crystal & space group & theory & result \\
\hline
La5P4F & #79 & r²SCAN+rVV10 & V_zz at the P nucleus -0.72 ×10²¹ V/m²; EFG asymmetry parameter η at the P site 0.84; V_zz at the F nucleus 0.20 ×10²¹ V/m²; EFG asymmetry parameter η at the F site 0.00 \\
Ti3NbZn2 & #65 & r²SCAN & V_zz at the Nb nucleus -2.12 ×10²¹ V/m²; EFG asymmetry parameter η at the Nb site 0.84; magnitude of the Nb quadrupole coupling constant 16.4 MHz; highest NQR transition frequency for Nb 2.57 MHz \\
Au2(Se6)(AsF6)2 & #2 & r²SCAN+rVV10 & V_zz at the As nucleus 0.69 ×10²¹ V/m²; EFG asymmetry parameter η at the As site 0.07; magnitude of the As quadrupole coupling constant 5.15 MHz; highest NQR transition frequency for As 2.58 MHz \\
Y2MgSn & P4/mmm & r²SCAN & V_zz at the Y nucleus -2.21 ×10²¹ V/m²; EFG asymmetry parameter η at the Y site 0.65; V_zz at the Mg nucleus -1.50 ×10²¹ V/m²; EFG asymmetry parameter η at the Mg site 0.00; magnitude of the Mg quadrupole coupling constant 7.23 MHz; highest NQR transition frequency for Mg 2.17 MHz \\
Y5Ni2Se2 & #64 & r²SCAN & V_zz at the Ni nucleus 4.54 ×10²¹ V/m²; EFG asymmetry parameter η at the Ni site 0.42; magnitude of the Ni quadrupole coupling constant 17.8 MHz; highest NQR transition frequency for Ni 9.16 MHz; V_zz at the Se nucleus -2.61 ×10²¹ V/m²; EFG asymmetry parameter η at the Se site 0.81 \\
HfCu5Al7 & #44 & r²SCAN & V_zz at the Hf nucleus -4.88 ×10²¹ V/m²; EFG asymmetry parameter η at the Hf site 0.38; magnitude of the Hf quadrupole coupling constant 398 MHz; highest NQR transition frequency for Hf 84.0 MHz \\
C8H4ClN2OTl & #14 & r²SCAN+rVV10 & V_zz at the Tl nucleus -13.8 ×10²¹ V/m²; EFG asymmetry parameter η at the Tl site 0.81; V_zz at the O nucleus 19.9 ×10²¹ V/m²; EFG asymmetry parameter η at the O site 0.59; magnitude of the O quadrupole coupling constant 12.3 MHz; highest NQR transition frequency for O 3.48 MHz \\
Na4Br3Cl & Pm-3m & r²SCAN+rVV10 & V_zz at the Br nucleus -0.26 ×10²¹ V/m²; EFG asymmetry parameter η at the Br site 0.00; magnitude of the Br quadrupole coupling constant 1.91 MHz; highest NQR transition frequency for Br 0.953 MHz; V_zz at the Cl nucleus 0.00 ×10²¹ V/m² \\
SrCu2Ga2Al & Cmcm & r²SCAN & V_zz at the Al nucleus 1.23 ×10²¹ V/m²; EFG asymmetry parameter η at the Al site 0.77; magnitude of the Al quadrupole coupling constant 4.37 MHz; highest NQR transition frequency for Al 1.20 MHz \\
CuRu2O6 & #136 & r²SCAN+U & V_zz at the Cu nucleus 15.1 ×10²¹ V/m²; EFG asymmetry parameter η at the Cu site 0.13; magnitude of the Cu quadrupole coupling constant 80.5 MHz; highest NQR transition frequency for Cu 40.4 MHz; V_zz at the Ru nucleus 7.62 ×10²¹ V/m²; EFG asymmetry parameter η at the Ru site 0.56 \\
Tl2Cu2ZrSe4 & C2/m & r²SCAN & V_zz at the Zr nucleus -2.68 ×10²¹ V/m²; EFG asymmetry parameter η at the Zr site 0.56; magnitude of the Zr quadrupole coupling constant 11.4 MHz; highest NQR transition frequency for Zr 3.24 MHz \\
InICl2 & #2 & r²SCAN+rVV10 & V_zz at the In nucleus 0.93 ×10²¹ V/m²; EFG asymmetry parameter η at the In site 0.29; magnitude of the In quadrupole coupling constant 17.4 MHz; highest NQR transition frequency for In 2.88 MHz; V_zz at the I nucleus -47.5 ×10²¹ V/m²; EFG asymmetry parameter η at the I site 0.33 \\
NbV4W3 & #47 & r²SCAN & V_zz at the Nb nucleus 3.61 ×10²¹ V/m²; EFG asymmetry parameter η at the Nb site 0.69; magnitude of the Nb quadrupole coupling constant 27.9 MHz; highest NQR transition frequency for Nb 4.47 MHz \\
Mg8Pd2Pt & #12 & r²SCAN & V_zz at the Pd nucleus 2.74 ×10²¹ V/m²; EFG asymmetry parameter η at the Pd site 0.20; magnitude of the Pd quadrupole coupling constant 43.8 MHz; highest NQR transition frequency for Pd 13.0 MHz \\
C13H9NO3 & #2 & r²SCAN+rVV10 & V_zz at the N nucleus -7.51 ×10²¹ V/m²; EFG asymmetry parameter η at the N site 0.24; magnitude of the N quadrupole coupling constant 3.71 MHz; highest NQR transition frequency for N 3.01 MHz \\
Sc6SiS5 & #12 & r²SCAN & V_zz at the Si nucleus 0.12 ×10²¹ V/m²; EFG asymmetry parameter η at the Si site 0.70 \\
In5Ga5Bi & #187 & r²SCAN & V_zz at the Bi nucleus 14.7 ×10²¹ V/m²; EFG asymmetry parameter η at the Bi site 0.00; magnitude of the Bi quadrupole coupling constant 150 MHz; highest NQR transition frequency for Bi 25.0 MHz \\
YPSe4 & #14 & r²SCAN+rVV10 & V_zz at the Y nucleus -2.91 ×10²¹ V/m²; EFG asymmetry parameter η at the Y site 0.36; V_zz at the P nucleus -1.41 ×10²¹ V/m²; EFG asymmetry parameter η at the P site 0.82 \\
K2ThI2Br4 & #139 & r²SCAN+rVV10 & V_zz at the K nucleus 0.39 ×10²¹ V/m²; EFG asymmetry parameter η at the K site 0.00; magnitude of the K quadrupole coupling constant 0.570 MHz; highest NQR transition frequency for K 0.285 MHz; V_zz at the Th nucleus 19.8 ×10²¹ V/m²; EFG asymmetry parameter η at the Th site 0.00 \\
Nd3RuO7 & #38 & r²SCAN & V_zz at the Ru nucleus 8.22 ×10²¹ V/m²; EFG asymmetry parameter η at the Ru site 0.07; magnitude of the Ru quadrupole coupling constant 91.4 MHz; highest NQR transition frequency for Ru 27.4 MHz \\
Hf2NbZn6 & #191 & r²SCAN & V_zz at the Hf nucleus -35.9 ×10²¹ V/m²; EFG asymmetry parameter η at the Hf site 0.00; magnitude of the Hf quadrupole coupling constant 2923 MHz; highest NQR transition frequency for Hf 626 MHz; V_zz at the Nb nucleus -14.9 ×10²¹ V/m²; EFG asymmetry parameter η at the Nb site 0.00 \\
KLiSnBr6 & P-31c & r²SCAN+rVV10 & V_zz at the K nucleus -0.70 ×10²¹ V/m²; EFG asymmetry parameter η at the K site 0.00; magnitude of the K quadrupole coupling constant 1.02 MHz; highest NQR transition frequency for K 0.508 MHz; V_zz at the Li nucleus 0.008 ×10²¹ V/m²; EFG asymmetry parameter η at the Li site 0.00 \\
ordered K1.5Na0.5AgAs & #6 & r²SCAN+rVV10 & V_zz at the Na nucleus -0.51 ×10²¹ V/m²; EFG asymmetry parameter η at the Na site 0.98; magnitude of the Na quadrupole coupling constant 1.29 MHz; highest NQR transition frequency for Na 0.739 MHz; V_zz at the Ag nucleus -20.4 ×10²¹ V/m²; EFG asymmetry parameter η at the Ag site 0.27 \\
RbMg2Cd2As3 & R-3m & r²SCAN+rVV10 & V_zz at the Rb nucleus -3.23 ×10²¹ V/m²; EFG asymmetry parameter η at the Rb site 0.00; magnitude of the Rb quadrupole coupling constant 10.4 MHz; highest NQR transition frequency for Rb 5.21 MHz; V_zz at the Mg nucleus -1.55 ×10²¹ V/m²; EFG asymmetry parameter η at the Mg site 0.00 \\
FrTiPo2 & C2/c & r²SCAN+rVV10 & V_zz at the Po nucleus 10.5 ×10²¹ V/m²; EFG asymmetry parameter η at the Po site 0.34 \\
Ag6MgMo10O33 & #1 & r²SCAN+U & V_zz at the Mg nucleus -2.77 ×10²¹ V/m²; EFG asymmetry parameter η at the Mg site 0.72; magnitude of the Mg quadrupole coupling constant 13.3 MHz; highest NQR transition frequency for Mg 3.69 MHz \\
Al12Si & #204 & r²SCAN & V_zz at the Al nucleus 0.30 ×10²¹ V/m²; EFG asymmetry parameter η at the Al site 0.68; magnitude of the Al quadrupole coupling constant 1.08 MHz; highest NQR transition frequency for Al 0.302 MHz; V_zz at the Si nucleus 0.00 ×10²¹ V/m² \\
C26H32N2O8 & #2 & r²SCAN+rVV10 & V_zz at the N nucleus -8.28 ×10²¹ V/m²; EFG asymmetry parameter η at the N site 0.30; magnitude of the N quadrupole coupling constant 4.09 MHz; highest NQR transition frequency for N 3.37 MHz \\
K2Sc2Bi2S & #139 & r²SCAN+rVV10 & V_zz at the S nucleus -0.68 ×10²¹ V/m²; EFG asymmetry parameter η at the S site 0.00; magnitude of the S quadrupole coupling constant 1.14 MHz; highest NQR transition frequency for S 0.569 MHz \\
Sc5GaSn3 & #193 & r²SCAN & V_zz at the Ga nucleus 1.82 ×10²¹ V/m²; EFG asymmetry parameter η at the Ga site 0.00; magnitude of the Ga quadrupole coupling constant 7.52 MHz; highest NQR transition frequency for Ga 3.76 MHz; V_zz at the Sn nucleus 10.0 ×10²¹ V/m²; EFG asymmetry parameter η at the Sn site 0.76 \\
Na2CaMg(PO4)2 & P21/c & r²SCAN & V_zz at the Ca nucleus -1.91 ×10²¹ V/m²; EFG asymmetry parameter η at the Ca site 0.53; magnitude of the Ca quadrupole coupling constant 1.88 MHz; highest NQR transition frequency for Ca 0.392 MHz; V_zz at the Mg nucleus -0.78 ×10²¹ V/m²; EFG asymmetry parameter η at the Mg site 0.22 \\
SnH3SBr3 & #26 & r²SCAN+rVV10 & V_zz at the Sn nucleus -2.81 ×10²¹ V/m²; EFG asymmetry parameter η at the Sn site 0.10; V_zz at the S nucleus -12.6 ×10²¹ V/m²; EFG asymmetry parameter η at the S site 0.25; magnitude of the S quadrupole coupling constant 21.2 MHz; highest NQR transition frequency for S 10.7 MHz \\